Compound	Symmetry	Case	Method	Remark	Result
GaP	-	O_P–Zn_Ga pair, charge 0, atom: P with 1 Zn at 2.29 Å and 3 Ga at 2.34 to 2.36 Å, 2.3 Å from the defect	r²SCAN	-	P Bader charge q (ground state) -0.81 e; Δq_Bader(P) relative to the pristine bulk -0.01 e
hexagonal TaN	P-62m	P bound to the Ta vacancy, the lowest of the inequivalent Ta sites, P next to 3 N	r²SCAN	-	Bader charge on P 1.43 e; P Bader volume 9.8 Å^3
InP	-	Hg_In center, charge -1	r²SCAN	-	avg. Bader charge (4 P sites, 2.5 Å from defect center) -0.71 e; avg. Bader charge (11 In sites, 4.2 Å from defect center) 0.82 e
cubic CoAl	Pm-3m	P_i center, most stable site, P next to 4 Co and 4 Al	r²SCAN	run without spin, though r2SCAN would give the crystal moments	Bader charge on P -1.54 e; P Bader volume 15.4 Å^3